At the r2SCAN level, a substitutional Mg impurity at the In site in InAlPSb in P3m1 (11.1% Mg doping) shows a density of electronic states g(E) within roughly 0.4 eV on either side of the Fermi level of 0.101 states/eV per atom.
At the HSE06@PBE level, HfGeO4 in I41/a shows a calculated max. energy gap near E_F of 6.257 eV and a calculated energy separation between the highest filled and lowest empty states of 6.257 eV.
According to PBE, orthorhombic TiNiSi in Pnma has a density of electronic states g(E) within roughly 0.4 eV on either side of the Fermi level of 0.561 states/eV per atom.
According to LDA, a substitutional Ga impurity at the In site in zinc blende InAs in F4̄3m (1 in every 16 substituted) (remark: doubtful) has a substitution energy of -0.14 eV.
According to PBEsol, a substitutional N impurity at the C site in 2H-SiC (doped at 1 in 18, biaxially strained by -0.75% in the (0001) plane) has a unit-cell edge length a of 3.052 Å, a c-axis lattice parameter of 5.044 Å, a doped-site bond distance d_avg, averaged over the 4 nearest neighbours of 1.901 Å and a volume change per atom of -0.210 %.
At the r2SCAN level, a neutral vacancy on the Bi sublattice in rhombohedral BiFeO₃ in R3c (30-atom host supercell) shows a net spin magnetisation per cell of 1 μB and a max. atomic spin moment m_s of 3.719 μB.
At the PBE level, SnGe₂SeTe₂ in P3m1 shows a calculated direct gap E_g,dir of 0.544 eV.
According to PBE, a (001)-oriented surface of Sr₂CuO₄ in I4/mmm (18.1 Å thick film) (remark: doubtful) has a density of electronic states g(E) within roughly 0.2 eV on either side of the Fermi level of 0.332 states/eV per atom.
At the AM05 level, a (010)-oriented surface of AlGaAs₂ in Cm (6.0 Å thick film) shows a calculated direct gap E_g,dir of 0.992 eV.
At the PBE level, a (101̄0)-oriented surface of InAlN₂ in R3̄m (5.4 Å thick film) shows a mean distance to the closest neighbouring atom of 1.969 Å, a separation of the film's two opposite outermost atomic planes of 6.529 Å and a closest atom–atom distance of 1.802 Å.
According to HSE06+D3(BJ), a (112̄0)-oriented surface of CdHgTe₂ in P3m1 (9.2 Å thick film) has an electron affinity (EA) of 3.77 eV.
According to r2SCAN+rVV10, a neutral vacancy on the Zn sublattice in wurtzite ZnS (36-site supercell, μ_Zn at the Zn-rich limit) (remark: doubtful: it includes the strain energy of another functional's geometry) has an energy of formation of 4.57 eV.
At the PBE+D2 level, In₄AsPSb₂ in Pm (remark: doubtful: it includes the strain energy of another functional's geometry) shows an In₂AsSb–In₂PSb mixing energy (Pmn21 endmembers as reference) of 1.321 meV/atom.
According to PBEsol, neutral Ir on the Re site in Hf₂ReIr in Fm3̄m (32 atoms per supercell, pure elements as reference) has an energy of formation of -0.62 eV.
According to MACE-MPA-0 (machine-learned potential), Cd₂Zn₄Se₃Te₃ in P3m1 has a bulk elastic modulus of 45 GPa.
At the PBEsol level, a sheet of WMoS2Se2 (under +2.25% of biaxial strain in its plane) shows a calculated max. energy gap near E_F of 1.342 eV and a calculated energy separation between the highest filled and lowest empty states of 1.342 eV.
According to r2SCAN, LuYGa2O6 in Imm2 has a calculated max. energy gap near E_F of 4.581 eV and a calculated energy separation between the highest filled and lowest empty states of 4.581 eV.
According to PBE, a neutral vacancy on the Nb sublattice (site 2 of 2) in Nb₂WCrN₂ in P4mm (24-atom host supercell) has an average outward breathing displacement of the defect's nearest neighbours of 0.052 Å and a greatest distance moved by any host atom of 0.083 Å.
According to PBEsol, the (11-20) surface of Sn3CGe2 in P3m1 (6.1 Å film) has a calculated band-gap energy of 0.00 eV.
According to SevenNet-l3i5 (machine-learned potential), a neutral Al vacancy in V3Al in Pm-3n (32-atom cell, V-rich) has an energy of formation of 2.21 eV.
At the PBEsol level, a (010)-oriented surface of MnP-type PdSi (5.2 Å thick film) shows a surface energy of 1.55 J/m2.
At the r2SCAN+rVV10 level, TaWS3Se in C2/m shows a cell volume per atom of 19.5 A^3/atom.
According to PBEsol, a (112̄0)-oriented surface of Tl₂TiF₆ in P3̄m1 (11.8 Å thick film) has an electron affinity (EA) of 3.92 eV.
According to PBEsol, SbVO₄ in I4̄m2 has a density of electronic states g(E) within roughly 0.4 eV on either side of the Fermi level of 0.402 states/eV per atom and a max. atomic spin moment m_s of 1.525 μB.
At the PBEsol level, a neutral vacancy on the O sublattice (site 3 of 4) in HfZrO₄ in P2₁/m (24-atom host supercell) shows an average outward breathing displacement of the defect's nearest neighbours of -0.043 Å and a greatest distance moved by any host atom of 0.095 Å.
At the PBEsol level, ThBiSe in P4/nmm shows a density of electronic states g(E) within roughly 0.2 eV on either side of the Fermi level of 0.503 states/eV per atom.
According to PW91, neutral interstitial H in 2H-AgAlO₂ (32 atoms per supercell, pure elements as reference) (remark: doubtful: it includes the strain energy of another functional's geometry) has an energy of formation of 1.52 eV.
According to PBE, Cu₃VSe₃S in R3m has a longitudinal acoustic velocity (polycrystalline average) of 3.674 km s⁻¹, a speed of sound (shear waves, polycrystal) of 2.114 km s⁻¹ and a Debye temperature Θ_D from the average sound velocity of 249.9 K.
According to PBE, a (101̄0)-oriented surface of wurtzite MgTe in P6₃mc (15.8 Å thick film) (remark: doubtful: it includes the strain energy of another functional's geometry) has a surface energy of 0.29 J/m2.
According to LDA, MgZn₇O₈ in P3m1 has a calculated max. energy gap near E_F of 0.841 eV and a calculated energy separation between the highest filled and lowest empty states of 0.841 eV.
At the PBE level, Na₃LiH₄ in Pm3̄m shows an orientationally averaged electronic relative permittivity ε_r,∞ of 3.281, a mean long-wavelength refractive index of 1.811 and a refractive index difference n_e − n_o of 0.000.
According to AM05, a (112̄0)-oriented surface of ScCu₂AlO₄ in P3̄m1 (6.0 Å thick film) (remark: doubtful: it includes the strain energy of another functional's geometry) has a surface energy of 1.11 J/m2.